First-principles data

[LDA + Kubo-Greenwood on PBEsol geometries] cobalt disilicide (space group Fm-3m), Co randomly substituted for Si, defect concentration 5.8 per 100 sites overall, 9% on the Si sublattice, FM starting configuration, frozen lattice, orientationally averaged, 1/ρ = 1/ρ_↑ + 1/ρ_↓ (remark: spin mixing could raise it): residual resistivity = 123 μΩ cm, residual resistivity per defect concentration = 21 μΩ cm per % of sites
[LAK on r²SCAN geometries] amorphous oxide of In and Ga in the atomic ratio 2:1, O atom (bonded to 3 In and 1 Ga; 2.77 Å from the defect) at interstitial H (charge -1; as H on metal; nearest metals In at 1.7 Å, In at 2.7 Å, In at 2.9 Å, In at 3.3 Å and In at 3.4 Å) (remark: such values missed their lab check; a learned potential made the glass; usually not the lowest form at this charge; includes a lasting rearrangement of the glass): quadrupole coupling C_Q of ¹⁷O = 2.34 MHz
[HSE06 ΔSCF on r²SCAN+rVV10 geometries] p(2×2) asymmetric-dimer reconstruction of clean Si(100), C atom (bonded to H and 2 C; one of 3 alike) of intact adsorbed phenol, adsorbate coverage of 0.85 per nm² (remark: not checked against measurements): core-level C 1s binding-energy shift (relative to C bonded to H and 2 C in gaseous phenol, a mean over 3 such atoms) = -1.11 eV
[HSE06] interstitial O near the interface of amorphous HfO2 on amorphous InGaZnO4, 0.7 Å into the amorphous InGaZnO4 from interface 1, bonded to 1 In + 1 O at charge +1, bonded to 1 Ga + 1 In + 1 Zn at charge -2, Fermi level at the VBM of amorphous InGaZnO4, against O2 molecules (remark: one site in one model; the defect moves or rebonds away from this site; its depth differs with its charge; not checked against measurements): formation energy (charge -1) = 3.64 eV
[RPBE//r²SCAN+rVV10] Br-substituted H/4H-SiC(000-1) (one H atop each outermost C, 1.0 H per nm² replaced), reaction H(surface) + HBr(g) → Br(surface) + H2(g), A = 0.98 nm² per surface cell (remark: r2SCAN+rVV10 missed its lab check on metals; on the hexagonally stacked one of this polytype's two terraces): mean reaction energy (from zero up to this coverage) = 0.81 eV
[r2SCAN] amorphous oxide of In and Ga in the atomic ratio 1:5, O atom (bonded to 1 In and 2 Ga; 3.89 Å from the defect) at interstitial H (charge -1; as a hydroxyl; nearest metals Ga at 2.6 Å, Ga at 2.6 Å, Ga at 2.8 Å, Ga at 2.8 Å and In at 3.0 Å) (remark: such values missed their lab check; a learned potential made the glass; the structure isn't a minimum in HSE06; metals trap two of the electrons, and in HSE06 such forms are almost never as stable as charge +1; includes a lasting rearrangement of the glass): quadrupole coupling C_Q of ¹⁷O = 4.91 MHz, field-gradient asymmetry η = 0.21
[HSE06 on r²SCAN geometries] ZnSe (F-43m) with a substitutional nitrogen concentration of 1.4×10²¹ cm⁻³ (6.25% of the selenium sublattice), periodically doped with neutral impurities, r2SCAN cell parameters from before doping, excluding SOC (remark: not checked against measurements): number of free holes per dopant = 1, computed band gap of the undoped host = 2.377 eV
[DD-r²SCAN] zinc-blende InP (space group F-43m), P on In's site, net spin 1 μB at charge +1 and 0 μB at charge 0, in a metastable form at charge 0: transition level above valence band (+1/0) = 1.16 eV, transition level below conduction band (+1/0) = 0.32 eV